First-principles data

r²SCAN, against HSE06's band edges gives an As-on-S substitution in Ag2In2S5Zn (No. 8) an acceptor ionization energy of 0.86 eV, a depth ΔE of the deepest defect level from the closer of Ec and Ev of 0.38 eV, a defect PL peak position of 0.65 eV and a classical capture barrier of 0.49 eV.
r²SCAN+rVV10 gives NiS6Ta2 (No. 12) an exfoliation energy of 21.5 meV/Å² and an exfoliation energy excluding the vdW contribution of 4.06 meV/Å².
r²SCAN+rVV10 gives Pt2Mo-type MoNi2 a net magnetic moment μ of 0.00 Bohr magnetons per atom.
r²SCAN gives Bi2CdO4 (No. 13) a theoretical density of 8.01 g/cm^3, a formation energy with respect to competing phases of 121 meV per atom and a cohesive energy per atom of 3.59 eV atom⁻¹.
r²SCAN+rVV10 predicts that the (01-18) surface of K2Ca(SeO3)2 (R-3m) has a surface energy per unit area of 0.42 J m⁻².
r²SCAN+rVV10 gives CaGaN (No. 129) (remark: metallic, and in good metals electrons carry most of the heat) a κe at room temperature (Wiedemann–Franz, r2SCAN) of 52.00 W/(m·K), a Debye velocity vD of 4.07 km/s, a maximum sound velocity over all directions of 7.27 km/s, a speed of the slowest acoustic mode in its slowest direction of 3.51 km/s, a characteristic acoustic impedance of the polycrystalline material of 27.0 MRayl and an amorphous limit of the lattice thermal conductivity at room temperature from the Cahill model of 1.04 W/(m·K).
r²SCANh predicts that Cr8Cu7InO32 (No. 2) has a theoretical density of 4.20 g/cm^3 and a formation energy with respect to competing phases of 12 meV per atom.
r²SCAN+rVV10 predicts that PbS3 (No. 41) has a mean atomic volume of 24.5 Å^3/atom.